Formula  Method  Remark  Result
glassy Si-Se-As (36 at.% Se and 28 at.% As, balance Si)  r²SCAN+rVV10  a learned potential made the glass  density (d) 3.590 g/cm3; modulus of elasticity 26.5 GPa; ⟨CN⟩ 3.00; avg. bond length 2.357 Å; ΔE_f -0.163 eV per atom
glassy aluminum niobium titanium oxide (Nb/(Al+Nb+Ti) = 0.35, Ti/(Al+Nb+Ti) = 0.15)  r2SCAN meta-GGA  a learned potential made the glass  DC dielectric constant 15.6
glassy SiAlYTiON (21.1 at.% Si, 11.1 at.% Al, 5.6 at.% Y, 2 at.% Ti, 38.6 at.% O and 21.7 at.% N)  r2SCAN meta-GGA  a learned potential made the glass  formation energy E_f -2.381 eV per atom
glassy silicon boron magnesium oxide (B/(Si+B+Mg) = 0.3, Mg/(Si+B+Mg) = 0.13)  r²SCAN with HSE06's shift  a learned potential made the glass  computed Tauc gap energy E_T 7.11 eV; index of refraction (n) for 633 nm light 1.477
glassy Ge-Se-Ga-Sb (31 at.% Se, 12 at.% Ga and 11 at.% Sb, balance Ge)  r2SCAN meta-GGA  a learned potential made the glass  DC dielectric constant 21.4
amorphous In60Sn30Zn10 oxide  r2SCAN meta-GGA  a learned potential made the glass  DC dielectric constant 16.7
glassy AlHfSiON (21.9 at.% Al, 9.5 at.% Hf, 8.4 at.% Si, 43.4 at.% O and 16.9 at.% N)  r2SCAN meta-GGA  a learned potential made the glass  DC dielectric constant 10.4
amorphous Si86C7N7 at 2.292 g/cm³  r²SCAN+rVV10  a learned potential made the glass  modulus of elasticity 117 GPa; avg. bond length 2.254 Å; ΔE_f 0.177 eV per atom; hydrostatic stress (compression positive) -3.0 GPa
glassy hafnium zirconium lanthanum oxide (Zr/(Hf+Zr+La) = 0.25, La/(Hf+Zr+La) = 0.12)  r²SCAN+rVV10  a learned potential made the glass  density (d) 7.908 g/cm3; modulus of elasticity 136 GPa; mean number of nearest neighbours around a cation 6.43; avg. bond length 2.163 Å; ΔE_f -3.72 eV per atom
glassy silicon zinc oxide (Si0.95Zn0.05O1.95)  r2SCAN meta-GGA  a learned potential made the glass  DC dielectric constant 4.11
melt-quenched amorphous Fe-P (24 at.% P, balance Fe)  r2SCAN meta-GGA  a learned potential made the glass  density (d) 7.036 g/cm3; ⟨CN⟩ 12.1; avg. bond length 2.558 Å; ΔE_f -0.143 eV per atom
glassy tantalum hafnium zirconium oxide (Hf/(Ta+Hf+Zr) = 0.14, Zr/(Ta+Hf+Zr) = 0.14)  r²SCAN with HSE06's shift  a learned potential made the glass  computed Tauc gap energy E_T 4.71 eV; index of refraction (n) for 633 nm light 2.122
glassy aluminum hafnium oxide (Al0.79Hf0.21O1.605)  r²SCAN with HSE06's shift  a learned potential made the glass  computed Tauc gap energy E_T 6.01 eV; index of refraction (n) for 633 nm light 1.777
glassy titanium lanthanum aluminum oxide (La/(Ti+La+Al) = 0.31, Al/(Ti+La+Al) = 0.12)  r²SCAN+rVV10  a learned potential made the glass  density (d) 4.750 g/cm3; modulus of elasticity 103 GPa; mean number of nearest neighbours around a cation 6.08; avg. bond length 2.159 Å; ΔE_f -3.50 eV per atom
glassy SiB0.939C0.758N0.333 (2.683 g/cc)  r²SCAN+rVV10  a learned potential made the glass  modulus of elasticity 259 GPa; avg. bond length 1.841 Å; ΔE_f -0.00260 eV per atom; hydrostatic stress (compression positive) -1.7 GPa
glassy Te-As-Sb-Ge (23 at.% As, 19 at.% Sb and 17 at.% Ge, balance Te)  r2SCAN meta-GGA  a learned potential made the glass  DC dielectric constant 32.8
glassy S-Se-Sb (37 at.% Se and 26 at.% Sb, balance S)  r²SCAN+rVV10  a learned potential made the glass  density (d) 4.225 g/cm3; modulus of elasticity 17.4 GPa; avg. bond length 2.475 Å; ΔE_f -0.0662 eV per atom
glassy hafnium strontium aluminum oxide (Sr/(Hf+Sr+Al) = 0.35, Al/(Hf+Sr+Al) = 0.15)  r²SCAN with HSE06's shift  a learned potential made the glass  computed Tauc gap energy E_T 5.54 eV; index of refraction (n) for 633 nm light 1.894
glassy Se-Ga-Ge (28 at.% Ga and 28 at.% Ge, balance Se)  r2SCAN meta-GGA  a learned potential made the glass  DC dielectric constant 15.6
glassy Te-As-Ge (24 at.% As and 11.5 at.% Ge, balance Te)  HSE06 hybrid DFT  a learned potential made the glass  computed bandgap without tail states 1.30 eV
amorphous 84.8SiO2·8.7Li2O·6.5TiO2  r²SCAN with HSE06's shift  a learned potential made the glass  index of refraction (n) for 633 nm light 1.553
glassy Ti-doped HfO2 (18 cation % Ti)  r²SCAN+rVV10  a learned potential made the glass  density (d) 8.508 g/cm3; modulus of elasticity 139 GPa; mean number of nearest neighbours around a cation 6.23; avg. bond length 2.073 Å; ΔE_f -3.66 eV per atom
amorphous Si41Al33La26 oxide  a learned potential  -  mass per unit volume 3.627 g/cm3; atomic number density 70.51 atoms/nm³; mean cation co-ordination number 4.891
non-crystalline Si39B16C45 (density 2.735 g/cm³)  r2SCAN meta-GGA  a learned potential made the glass  DC dielectric constant 13.0
glassy zinc tin indium gallium oxide (Sn/(Zn+Sn+In+Ga) = 0.3, In/(Zn+Sn+In+Ga) = 0.29, Ga/(Zn+Sn+In+Ga) = 0.1)  r²SCAN with HSE06's shift  a learned potential made the glass  index of refraction (n) for 633 nm light 2.089
glassy Hf-Si-O (cation ratio Hf:Si = 73:27)  r2SCAN meta-GGA  a learned potential made the glass  DC dielectric constant 14.1
glassy AlBaHfON (23.3 at.% Al, 17.8 at.% Ba, 4.6 at.% Hf, 39.1 at.% O and 15.2 at.% N)  r2SCAN meta-GGA  a learned potential made the glass  DC dielectric constant 12.6
glassy Se-Sb-Si (13 at.% Sb and 11 at.% Si, balance Se)  r²SCAN with HSE06's shift  a learned potential made the glass  index of refraction (n) for 1550 nm light 2.732
melt-quenched amorphous Co-P-Si (15 at.% P and 10 at.% Si, balance Co)  r2SCAN meta-GGA  a learned potential made the glass  density (d) 7.859 g/cm3; ⟨CN⟩ 11.9; avg. bond length 2.479 Å; ΔE_f -0.142 eV per atom
glassy AlSiZrON (18.7 at.% Al, 13.1 at.% Si, 5.6 at.% Zr, 57 at.% O and 5.6 at.% N)  r²SCAN with HSE06's shift  a learned potential made the glass  computed Tauc gap energy E_T 5.33 eV; index of refraction (n) for 633 nm light 1.740
glassy S-Se-As-In (24 at.% Se, 22 at.% As and 17 at.% In, balance S)  r²SCAN+rVV10  a learned potential made the glass  density (d) 4.183 g/cm3; modulus of elasticity 24.7 GPa; ⟨CN⟩ 3.00; avg. bond length 2.492 Å; ΔE_f -0.277 eV per atom
amorphous Zr0.73Sr0.27O1.113N0.412  r2SCAN meta-GGA  a learned potential made the glass  DC dielectric constant 22.2